{"formula": "Fe₅O₈", "sg": "C2/m", "xc": "r²SCAN", "shortest distance between two atoms [Å]": 1.855}
{"formula": "Sc₈Ta(001) slab", "sg": "I4/mmm", "case": "9.0 Å thick layer", "xc": "SOGGA", "remark": "doubtful: it includes the strain energy of another functional's geometry", "surface energy [J/m²]": 1.31}
{"formula": "CeOs₂Si₂", "sg": "I4/mmm", "xc": "r²SCAN", "formation energy [eV per atom]": -0.78}
{"formula": "TiNbMoAl", "sg": "P4mm", "case": "mercury incorporated on the aluminum sublattice (HgAl), on 1 of 8 sublattice sites", "xc": "r²SCAN", "density of states within about 0.4 eV of the Fermi level [states/eV per atom]": 0.555}
{"formula": "Sc₂ZnAl", "sg": "P4/mmm", "xc": "PBEsol", "remark": "without LO-TO splitting", "highest zone-center phonon [cm⁻¹]": 279}
{"formula": "MoNiCu", "sg": "P-6m2", "case": "neutral molybdenum-on-nickel antisite (MoNi), 36-site supercell, all Δμ = 0 relative to the elemental phases", "xc": "r²SCAN", "remark": "doubtful", "formation energy [eV]": 1.81}
{"formula": "La3Cu4Zn7", "sg": "C2/m", "case": "neutral Zn vacancy (next to 3 Cu and 5 Zn), 28-atom cell", "xc": "r²SCAN", "density of states within about 0.4 eV of the Fermi level [states/eV per atom]": 0.568}
{"formula": "In6P4AsSb", "sg": "P3m1", "case": "Ge substituting for As, 1 in 4", "xc": "HSE06", "remark": "doubtful", "net spin moment of the cell [μB]": 0.000, "largest spin moment on one atom [μB]": 0.000}
{"formula": "CaPdZn₁₁", "sg": "P-1", "case": "neutral zinc vacancy defect (VZn) (site 6 of 7), 26 atoms per supercell", "xc": "r²SCAN", "mean outward shift of the defect site's first shell of neighbours [Å]": -0.011, "largest shift of a host atom [Å]": 0.097}
{"formula": "Sc₃Zn₄Si₂", "sg": "P31m", "xc": "HSE06", "density of states within about 0.4 eV of the Fermi level [states/eV per atom]": 0.292}
{"formula": "GaAl4PAs4", "sg": "Cm", "xc": "PET-OMAD-S (machine-learned potential)", "bulk modulus [GPa]": 69}
{"formula": "MgLaCuZn(110) slab", "sg": "F-43m", "case": "9.7 Å thick layer", "xc": "r²SCAN", "mean distance to the nearest neighbour [Å]": 2.788, "distance between the film's outermost nuclei [Å]": 7.896, "shortest distance between two atoms [Å]": 2.719}
{"formula": "HfWN", "sg": "P3m1", "xc": "PET-OMat-S (machine-learned potential)", "lowest optical phonon at the zone centre (negative if imaginary) [cm⁻¹]": 89.31}
{"formula": "Ir₈Ni(100) slab", "sg": "I4/mmm", "case": "8.1 Å thick layer", "xc": "SevenNet-0 (machine-learned potential)", "surface energy [J/m²]": 3.00}
{"formula": "Ag₅SnSe₆(010) slab", "sg": "C2/m", "case": "17.3 Å thick layer", "xc": "PBEsol", "theoretical band gap [eV]": 0.00}
{"formula": "Fe2Ni7", "sg": "P-62m", "case": "Zn substituting for Fe, 1 in 6", "xc": "PBEsol", "lattice constant a [Å]": 6.752, "lattice constant c [Å]": 2.436, "mean distance from the doped site to its 11 nearest neighbours [Å]": 2.465, "change in volume per atom [%]": 0.355}